DFT results

| Formula | Symmetry | System | Functional | Remark | Result |
|---|---|---|---|---|---|
| protolytic cleavage of a ligand from IrF6 by CH3C(O)OH yielding Ir(CH3C(O)O)F5 and HF in the gas phase | - | - | ωB97M-V//ωB97X-D3(BJ) | this method missed its lab check on transition metals' reaction enthalpies; strong spin-orbit coupling is left out | 298 K reaction enthalpy 13.0 kJ mol⁻¹; Gibbs free energy of reaction at 100 °C and 1 bar 14.8 kJ mol⁻¹; Gibbs free energy of reaction at 200 °C and 1 bar 15.4 kJ mol⁻¹; Gibbs free energy of reaction at 300 °C and 1 bar 15.9 kJ mol⁻¹; Gibbs free energy of reaction at 400 °C and 1 bar 16.2 kJ mol⁻¹ |
| wolfram (W) | Pm-3n | vacancy-assisted Nb migration, W-site substitutional–vacancy pair, vacancy also on the W site | RPBE on r2SCAN geometries | not checked against measurements | diffusion barrier along [100] 3.05 eV; upper bound on the migration barrier for three-dimensional diffusion 3.23 eV; E_saddle,max (solute hops) − E_min (solute–vacancy pair) 0.90 eV; impurity–vacancy binding energy (positive if attractive) 0.15 eV |